Simulation summary

[harmonic transition-state theory on optB88-vdW//rev-vdW-DF2] the reaction Ni(iPr-amd)2* → Ni(iPr-amd)* + iPr-amd* on Al/Ni-terminated NiAl(110) precovered with 3.0 C2H5 per nm², 1.64 nm² cell, iPr-amd: N,N'-diisopropylacetamidinate (remark: the same calculation in rev-vdW-DF2 missed its lab check on clean surfaces' barriers; the surface itself rearranges; any barrier to entering the layer is left out; DFT didn't follow the whole path; may be too fast, as any rise to the separated fragments isn't counted): log10 of the reaction probability per collision from the gas (300 °C, if the layer doesn't block it) = 0.0
[harmonic transition-state theory on RPBE//rev-vdW-DF2] reaction Cu(P(CH3)3)(acac)* → Cu(P(CH3)3)* + acac* on Al-terminated θ-CuAl2(001) precovered with 8.2 O per nm², 1.83 nm² cell, acac: acetylacetonate (remark: the layer has a lower arrangement that the search missed; the saddle has no imaginary mode on a rigid slab; the surface itself rearranges; counts from the reactant's rearranged layer; the search may have missed a lower arrangement of the layer; any barrier to entering the layer is left out; the saddle is mainly another motion than the bond's breaking): log10 of the reaction probability per collision from the gas (300 °C, if the layer doesn't block it) = -0.3
[harmonic transition-state theory on r2SCAN+rVV10//rev-vdW-DF2] dissociation of adsorbed SiH3Cl into adsorbed SiH2Cl and H on the Br-covered, Si-terminated TaSi2(10-12) surface (7.9 Br nm⁻²), A = 1.53 nm² (remark: the same calculation in rev-vdW-DF2 missed its lab check on clean surfaces' barriers; the layer has a lower arrangement that the search missed; the surface itself rearranges; may include a further rebuilding of the surface): log10 of the reaction probability per collision from the gas (300 °C, if the layer doesn't block it) = -11.6
[harmonic transition-state theory on r2SCAN+rVV10//rev-vdW-DF2] reaction (CH3)2NNH2* → N(CH3)2* + NH2* on Ru(0001) precovered with 1.3 dmbd per nm², 1.59 nm² cell, dmbd: 2,3-dimethylbutadiene (remark: the same calculation in rev-vdW-DF2 missed its lab check on clean surfaces' barriers; any barrier to entering the layer is left out; may be too fast, as any rise to the separated fragments isn't counted): log10 of the reaction probability per collision from the gas (300 °C, if the layer doesn't block it) = 0.0
[harmonic transition-state theory on RPBE//rev-vdW-DF2] reaction Co(acac)2* → Co(CH3C(O)CHC(CH2)O)(acac)* + H* on Co/Si-terminated CoSi(100) precovered with 3.8 I per nm², 1.56 nm² cell, acac: acetylacetonate (remark: the barrier may be too high, as the path starts above the reactants' lowest state; the search may have missed a lower arrangement of the layer; may be too fast, as any rise to the separated fragments isn't counted): log10 of the reaction probability per collision from the gas (300 °C, if the layer doesn't block it) = -33.1
[harmonic transition-state theory on r2SCAN+rVV10//rev-vdW-DF2] splitting of Mo(CH2CHCHCH2)3* into Mo(CH2CHCHCH2)2* and CH2CHCHCH2* on the (110) face of molybdenum with preadsorbed oxygen at 11.4 × 10¹⁴ cm⁻², A = 1.75 nm² (remark: the same calculation in rev-vdW-DF2 missed its lab check on clean surfaces' barriers; the layer has a lower arrangement that the search missed; the barrier may be far too high, as the path may not begin at the reactant's lowest pose; the layer rearranges into a higher form than its reference, and a lower one may exist; any barrier to entering the layer is left out; only an estimate, as no saddle converged; may be too fast, as any rise to the separated fragments isn't counted): log10 of the reaction probability per collision from the gas (300 °C, if the layer doesn't block it) = -0.2
[harmonic transition-state theory on rev-vdW-DF2] reaction Sc(N(CH3)2)3* → Sc(CH3NCH2)(N(CH3)2)2* + H* on Al/Sc-terminated Al3Sc(111) precovered with 15.3 Al per nm², A = 2.03 nm² (remark: this method missed its lab check on clean surfaces' barriers; the barrier may be far too high, as the path may not begin at the reactant's lowest pose; the surface itself rearranges; only an estimate, as no saddle converged; may be too fast, as any rise to the separated fragments isn't counted): log10 of the reaction probability per collision from the gas (300 °C) = 0.0
[harmonic transition-state theory on optB88-vdW//rev-vdW-DF2] the reaction MoO2Cl2* → MoO2Cl* + Cl* on Si-terminated Mo3Si(110) precovered with 8.9 Si per nm², 1.35 nm² cell (remark: the same calculation in rev-vdW-DF2 missed its lab check on clean surfaces' barriers; no saddle, as the path falls straight to the products; may be too fast, as any rise to the separated fragments isn't counted): log10 of the reaction probability per collision from the gas (300 °C) = 0.0
[harmonic transition-state theory on r2SCAN+rVV10//rev-vdW-DF2] the reaction Al(CH3)2Cl* → Al(CH3)Cl* + CH3* on Al-terminated γ-TiAl(110) precovered with 6.6 I per nm², 1.37 nm² cell (remark: the same calculation in rev-vdW-DF2 missed its lab check on clean surfaces' barriers; the saddle has no imaginary mode on a rigid slab; the surface itself rearranges; the layer rearranges into a higher form than its reference, and a lower one may exist; may include a further rebuilding of the surface; the slab's lower magnetic state isn't used; may be too fast, as any rise to the separated fragments isn't counted): log10 of the reaction probability per collision from the gas (300 °C, if the layer doesn't block it) = -14.9
[harmonic transition-state theory on optB88-vdW//rev-vdW-DF2] SiI3OCH(CH2N(CH3)2)(CH3)* → SiI2OCH(CH2N(CH3)2)(CH3)* + I* over NiSi(010), Ni/Si termination, axes b < a < c (remark: the same calculation in rev-vdW-DF2 missed its lab check on barriers; it probably has a faster way to split): log10 of the reaction probability per collision from the gas (300 °C) = 0.0
[harmonic transition-state theory on r2SCAN+rVV10//rev-vdW-DF2] N2H4* → 2 NH2* reaction on the (211) facet of Rh carrying 1.7 EtCp ligands per nm², A = 1.78 nm² (remark: the same calculation in rev-vdW-DF2 missed its lab check on clean surfaces' barriers; any barrier to entering the layer is left out; the slab's lower magnetic state isn't used): log10 of the reaction probability per collision from the gas (300 °C, if the layer doesn't block it) = 0.0
[harmonic transition-state theory on rev-vdW-DF2] the reaction SiH3CH3* → SiH2CH3* + H* on Si-terminated NbSi2(10-12) precovered with 5.2 I per nm², 1.53 nm² cell (remark: this method missed its lab check on clean surfaces' barriers; the surface itself rearranges; the layer rearranges into a higher form than its reference, and a lower one may exist; any barrier to entering the layer is left out): log10 of the reaction probability per collision from the gas (300 °C, if the layer doesn't block it) = -0.7
[harmonic transition-state theory on optB88-vdW//rev-vdW-DF2] reaction Co(acac)2* → Co(CH3C(O)CHC(CH2)O)(acac)* + H* on Si-terminated CoSi2(111) precovered with 2.7 acac per nm², 1.49 nm² cell, acac: acetylacetonate (remark: the same calculation in rev-vdW-DF2 missed its lab check on clean surfaces' barriers; the barrier may be far too high, as the path may not begin at the reactant's lowest pose; the surface itself rearranges; the layer rearranges into a higher form than its reference, and a lower one may exist; the search may have missed a lower arrangement of the layer; may be too fast, as any rise to the separated fragments isn't counted): log10 of the reaction probability per collision from the gas (300 °C, if the layer doesn't block it) = -11.3
[harmonic transition-state theory on rev-vdW-DF2] reaction Ir(EtCp)(cod)* → Ir(cyclo[C(CHCH3)CHCHCHCH])(cod)* + H* on Ir(211) precovered with 7.7 O per nm², 1.82 nm² cell, cod: 1,5-cyclooctadiene (remark: this method missed its lab check on clean surfaces' barriers; any barrier to entering the layer is left out; may be too fast, as any rise to the separated fragments isn't counted): log10 of the reaction probability per collision from the gas (300 °C, if the layer doesn't block it) = 0.0
[harmonic transition-state theory on rev-vdW-DF2] reaction Si3H8* → SiH3SiH2* + SiH3* on Si-terminated MnP-type RhSi(011) (axes b < a < c) precovered with 10.1 F per nm², A = 1.58 nm² (remark: this method missed its lab check on clean surfaces' barriers; the layer has a lower arrangement that the search missed; the surface itself rearranges; counts from the reactant's rearranged layer; the top may be too high, as its layer is in a higher form than the reactant's; may include a further rebuilding of the surface; only an estimate, as no saddle converged): log10 of the reaction probability per collision from the gas (300 °C, if the layer doesn't block it) = -7.9
[harmonic transition-state theory on optB88-vdW//rev-vdW-DF2] surface reaction MoI4_ad → MoI3_ad + I_ad on Si-terminated MoSi2(112) (tetragonal phase) in the presence of 7.3 coadsorbed H per nm², A = 1.24 nm² (remark: the same calculation in rev-vdW-DF2 missed its lab check on clean surfaces' barriers; the surface itself rearranges; the layer rearranges into a higher form than its reference, and a lower one may exist; may be too fast, as any rise to the separated fragments isn't counted): log10 of the reaction probability per collision from the gas (300 °C, if the layer doesn't block it) = 0.0
[harmonic transition-state theory on optB88-vdW//rev-vdW-DF2] reaction Ti(N(CH3)2)2Cl2* → Ti(N(CH3)2)2Cl* + Cl* on Si-terminated C54-TiSi2(111) precovered with 5.1 I per nm², A = 1.36 nm² (remark: the same calculation in rev-vdW-DF2 missed its lab check on clean surfaces' barriers; the barrier may be too high, as the path starts above the reactants' lowest state; the layer rearranges into a higher form than its reference, and a lower one may exist; any barrier to entering the layer is left out; may be too fast, as any rise to the separated fragments isn't counted): log10 of the reaction probability per collision from the gas (300 °C, if the layer doesn't block it) = -2.0
[harmonic transition-state theory on r2SCAN+rVV10//rev-vdW-DF2] SiH3Cl(ads) → SiH3(ads) + Cl(ads) on tetragonal WSi2(112) (Si termination, Cl precoverage 8.0 nm⁻²), A = 1.24 nm² (remark: the same calculation in rev-vdW-DF2 missed its lab check on clean surfaces' barriers; the layer has a lower arrangement that the search missed; the surface itself rearranges; may include a further rebuilding of the surface): log10 of the reaction probability per collision from the gas (300 °C, if the layer doesn't block it) = -20.6
[harmonic transition-state theory on r2SCAN+rVV10//rev-vdW-DF2] SiH2Cl2* → SiHCl2* + H* on the Ni-terminated δ-Ni2Si(100) surface (b < a < c setting) with 5.7 Cl/nm² preadsorbed, A = 1.05 nm² (remark: the same calculation in rev-vdW-DF2 missed its lab check on clean surfaces' barriers): log10 of the reaction probability per collision from the gas (300 °C, if the layer doesn't block it) = 0.0
[harmonic transition-state theory on rev-vdW-DF2] *Al(CH3)3 decomposition to *Al(CH3)2 + *CH3 over the Al-terminated (110) facet of Al3Ti already covered by 15.0 F adatoms per nm², A = 1.4 nm² (remark: this method missed its lab check on clean surfaces' barriers; the layer has a lower arrangement that the search missed; the saddle has no imaginary mode on a rigid slab; the surface itself rearranges; may include a further rebuilding of the surface; any barrier to entering the layer is left out; the saddle is mainly another motion than the bond's breaking): log10 of the reaction probability per collision from the gas (300 °C, if the layer doesn't block it) = -5.0